Simulation summary

[r²SCAN] SnPbSi2Ge4 (I-4): mixing enthalpy with respect to I-42m SnSi3Ge4 and I-42m SnPb3Ge4 = 8.726 meV per atom